formula; symmetry; method; result
trigonal Ta2SnPtSe8; P3m1, trigonal; rev-vdW-DF2; "theoretical density 7.828 g/cm^3; mean nearest-neighbour (NN) spacing 2.618 Å; lattice constant a 3.645 Å; c lattice constant 24.11 Å; average of the 6 shortest interatomic distances from the Ta site 2.637 Å"
monoclinic Au6CsRbS4; Cm, monoclinic; PBE; "theoretical density 6.898 g/cm^3; mean nearest-neighbour (NN) spacing 2.523 Å; lattice constant a 21.20 Å; unit cell dimension b 4.459 Å; c lattice constant 8.491 Å; angle β between the conventional lattice vectors a and c 113.6 °"
tetragonal GeAl2HfO6; P4/mmm, tetragonal; PBE; "theoretical density 6.704 g/cm^3; mean nearest-neighbour (NN) spacing 1.980 Å; lattice constant a 3.656 Å; c lattice constant 7.432 Å; average of the 12 shortest interatomic distances from the Ge site 2.718 Å"
NdTiO2S; P4/mmm; PBE; "theoretical density 5.602 g/cm^3; mean nearest-neighbour (NN) spacing 2.235 Å; lattice constant a 3.972 Å; c lattice constant 4.812 Å; average of the 12 shortest interatomic distances from the Nd site 3.016 Å"
trigonal Zn2MgTe3; P3m1, trigonal; PBEsol; "theoretical density 5.015 g/cm^3; mean nearest-neighbour (NN) spacing 2.661 Å; lattice constant a 4.361 Å; c lattice constant 21.63 Å; average of the 4 shortest interatomic distances from the Te site 2.683 Å"
rhombohedral Al2PBi; R3m, rhombohedral; PBEsol; "theoretical density 4.756 g/cm^3; mean nearest-neighbour (NN) spacing 2.469 Å; lattice constant a 4.157 Å; c lattice constant 20.57 Å; average of the 4 shortest interatomic distances from the Bi site 2.666 Å"
Sn2STe; P4/mmm; PBE; "theoretical density 5.628 g/cm^3; mean nearest-neighbour (NN) spacing 3.081 Å; lattice constant a 4.357 Å; c lattice constant 6.172 Å; average of the 6 shortest interatomic distances from the Sn site 3.083 Å"
hexagonal WTaS2Se2; P-6m2, hexagonal; PBE+D3(BJ); "theoretical density 8.408 g/cm^3; mean nearest-neighbour (NN) spacing 2.502 Å; lattice constant a 3.283 Å; c lattice constant 12.41 Å; average of the 6 shortest interatomic distances from the Ta site 2.568 Å"